{"compound": "amorphous-phase InGaZnO4", "system": "O vacancy holding one H (charge 0; as H on metal; the missing O was bonded to 3 In and 1 Zn; nearest metals Zn at 1.8 Å, In at 2.2 Å, In at 2.4 Å, In at 2.6 Å and Zn at 3.0 Å)", "method": "r2SCAN", "remark": "not checked against measurements; a learned potential made the glass; it may ionize in a larger cell; this form is never the stable one in HSE06", "standard deviation σ of the entire In, Ga and H hyperfine pattern in ESR [mT]": 105.6, "square root of the second central moment of the full EPR spectrum due to In, Ga and H hyperfine interactions without the nucleus contributing most [mT]": 26.0, "spin participation ratio (as a fraction of a cell of about 170 atoms)": 0.034}
{"compound": "amorphous mixed oxide of indium, gallium and zinc in the atomic proportions 1:3:6", "system": "O vacancy holding one H (charge 0; as H on metal; the missing O was bonded to 2 Ga and 2 Zn; nearest metals Ga at 1.8 Å, Ga at 2.1 Å, Zn at 2.5 Å, Zn at 2.9 Å and Zn at 2.9 Å)", "method": "r2SCAN", "remark": "not checked against measurements; a learned potential made the glass; this form is never the stable one in HSE06", "standard deviation σ of the entire In, Ga and H hyperfine pattern in ESR [mT]": 76.4, "square root of the second central moment of the full EPR spectrum due to In, Ga and H hyperfine interactions without the nucleus contributing most [mT]": 48.2, "spin participation ratio (as a fraction of a cell of about 150 atoms)": 0.060}